Calculated properties

zirconium orthogermanate (I4₁/a), Ca incorporated on the Zr sublattice, 1 out of 4 / PBEsol / total spin moment per cell: 2 μ_B / largest local magnetic moment (spin contribution): 0.177 μ_B
Li2 O4 Rh1 Sc1 (P2/m), Cd incorporated on the Li sublattice (site 2 of 2), 1 out of 8 / LDA+U (remark: doubtful) / total spin moment per cell: 0.011 μ_B / largest local magnetic moment (spin contribution): 0.002 μ_B
ordered Ga₀.₁₂₅Al₀.₈₇₅N (Fmm2), neutral vacancy on the Al sublattice (site 3 of 4), 48-atom supercell / r²SCAN (remark: doubtful: the moment doesn't fit the electron count, so bands are partly filled on this k-mesh) / total spin moment per cell: 0.871 μ_B / largest local magnetic moment (spin contribution): 0.366 μ_B
LuOBr, Te substituting for Br in a sheet, 12.5% Te / optPBE-vdW (remark: doubtful: the moment doesn't fit the electron count, so bands are partly filled on this k-mesh) / total spin moment per cell: 0.778 μ_B / largest local magnetic moment (spin contribution): 0.320 μ_B
tetragonal AIS, vanadium incorporated on the Ag sublattice, 10% V doping / r²SCAN+D3(BJ) (remark: doubtful: the moment doesn't fit the electron count, so bands are partly filled on this k-mesh) / total spin moment per cell: 3.729 μ_B / largest local magnetic moment (spin contribution): 2.635 μ_B
scheelite-type barium tungsten oxide (I4₁/a), Ni incorporated on the W sublattice, 1 out of 8 / r²SCAN / total spin moment per cell: 4 μ_B / largest local magnetic moment (spin contribution): 1.530 μ_B
Cd2 Hg1 Mn1 Te4 (Pmm2), Bi incorporated on the Mn sublattice, 1 out of 4 / PBEsol (remark: doubtful: the moment doesn't fit the electron count, so bands are partly filled on this k-mesh) / total spin moment per cell: 4.665 μ_B / largest local magnetic moment (spin contribution): 4.164 μ_B
Cs2 Si1 Zn1 (Cmcm), neutral Cu at an interstitial site, 32-atom supercell / LDA (remark: doubtful) / total spin moment per cell: 0.484 μ_B / largest local magnetic moment (spin contribution): 0.161 μ_B
Al2 N1 P1 (Cm), Zn incorporated on the Al sublattice (site 2 of 4), 5.56% Zn doping / PBEsol (remark: doubtful) / total spin moment per cell: 0.161 μ_B / largest local magnetic moment (spin contribution): 0.016 μ_B
indium pyrosilicate (Fd3̄m), Cd incorporated on the In sublattice, 1 out of 8 / r²SCAN+rVV10 / total spin moment per cell: 1 μ_B / largest local magnetic moment (spin contribution): 0.104 μ_B
rhombohedral lanthanum aluminum oxide, As incorporated on the O sublattice, 1 out of 24 / r²SCAN / total spin moment per cell: 1 μ_B / largest local magnetic moment (spin contribution): 0.326 μ_B
Sb2 Se2 Te1 (R3̄m), Ni incorporated on the Sb sublattice, 1 out of 26 / r²SCAN (remark: doubtful: the moment doesn't fit the electron count, so bands are partly filled on this k-mesh) / total spin moment per cell: 2.026 μ_B / largest local magnetic moment (spin contribution): 1.306 μ_B
AgAlSnSe4 (I-4), I substituting for Se, 1 in 20 / r²SCAN / total spin moment per cell: 1 μ_B / largest local magnetic moment (spin contribution): 0.191 μ_B
Cd3Ga2HfO8 (P1), Ag substituting for Cd (site 3 of 3), 1 in 6 / PBEsol (remark: doubtful: it relaxed to a cell whose proportions differ from the given one's by over 8%) / total spin moment per cell: 1 μ_B / largest local magnetic moment (spin contribution): 0.303 μ_B
Al5AsSb4 (I-4), neutral Al vacancy (next to 4 Sb), 40-atom cell / r²SCAN (remark: doubtful: the moment doesn't fit the electron count, so bands are partly filled on this k-mesh) / total spin moment per cell: 0.750 μ_B / largest local magnetic moment (spin contribution): 0.072 μ_B
wurtzite-derived magnesium germanium nitride, Ta incorporated on the Ge sublattice, 1 out of 8 / r²SCAN / total spin moment per cell: 0.925 μ_B / largest local magnetic moment (spin contribution): 0.533 μ_B
Mn1 S4 Sb2 (P1̄), Cl incorporated on the S sublattice (site 2 of 4), 1 out of 16 / rVV10 (remark: not the ground state; doubtful: the moment doesn't fit the electron count, so bands are partly filled on this k-mesh) / total spin moment per cell: 19.62 μ_B / largest local magnetic moment (spin contribution): 4.250 μ_B
Al2 K1 Na1 Si2 (P4mm), neutral vacancy on the Na sublattice, 48-atom supercell / r²SCAN (remark: doubtful) / total spin moment per cell: 0.498 μ_B / largest local magnetic moment (spin contribution): 0.041 μ_B
Al1 Na1 P2 S6 (Fdd2), As incorporated on the S sublattice (site 2 of 3), 1 out of 24 / r²SCAN+D4 / total spin moment per cell: 1 μ_B / largest local magnetic moment (spin contribution): 0.360 μ_B
Co₃B₂O₆ kotoite, Cu incorporated on the Co sublattice (site 1 of 2), 1 out of 12 / SOGGA11 (remark: not the ground state) / total spin moment per cell: 34 μ_B / largest local magnetic moment (spin contribution): 2.661 μ_B
HfSn2SiO8 (I-4m2), Al substituting for Si, 1 in 4 / r²SCAN+D3(BJ)-ATM / total spin moment per cell: 1 μ_B / largest local magnetic moment (spin contribution): 0.159 μ_B
Al1 As3 B2 (P3m1), Si incorporated on the As sublattice (next to 3 Al and 1 B), 1 out of 27 / TASK (remark: doubtful) / total spin moment per cell: 0.346 μ_B / largest local magnetic moment (spin contribution): 0.043 μ_B
As1 O3 Sb1, neutral vacancy on the Sb sublattice in a sheet, 30-atom supercell / MGGAC / total spin moment per cell: 1 μ_B / largest local magnetic moment (spin contribution): 0.250 μ_B
MgCdSSe (P3m1), As substituting for S (next to 3 Cd and 1 Mg), 1 in 8 / HSE06 (remark: doubtful) / total spin moment per cell: 1 μ_B
Mg5ZnO6 (P-3m1), In substituting for Zn, 1 in 4 / PBEsol (remark: doubtful) / total spin moment per cell: 0.120 μ_B / largest local magnetic moment (spin contribution): 0.016 μ_B
Co7 Cu1 (Fm3̄m), neutral vacancy on the Cu sublattice, 32-atom supercell / PBEsol (remark: doubtful) / total spin moment per cell: 45.82 μ_B
BaTiO3 (P21/m), Cs substituting for Ba, 1 in 6 / r²SCAN / total spin moment per cell: 1 μ_B / largest local magnetic moment (spin contribution): 0.469 μ_B
In3GaP3As (Amm2), neutral P vacancy (next to 1 Ga and 3 In), 32-atom cell / PBEsol (remark: doubtful) / total spin moment per cell: 0.317 μ_B / largest local magnetic moment (spin contribution): 0.031 μ_B
Mg1 S1 Se7 Zn7 (Cm), neutral vacancy on the Zn sublattice (site 4 of 5), 32-atom supercell / PBEsol (remark: doubtful) / total spin moment per cell: 0.339 μ_B / largest local magnetic moment (spin contribution): 0.059 μ_B
Co3AgCu3 (P63mc), Mn substituting for Cu (site 1 of 3), 5.56% Mn / PBEsol (remark: doubtful: differences from other cells or methods may come from unequal k-meshes, smearings or other settings) / total spin moment per cell: 31.9 μ_B
φ-Mn₃Al₁₀, Zn incorporated on the Mn sublattice, 1 out of 6 / LDA (remark: doubtful) / total spin moment per cell: 2.189 μ_B
Ba2 La1 Nb1 O6 (C2/m), Ir incorporated on the Nb sublattice, 1 out of 4 / PBEsol / total spin moment per cell: 2 μ_B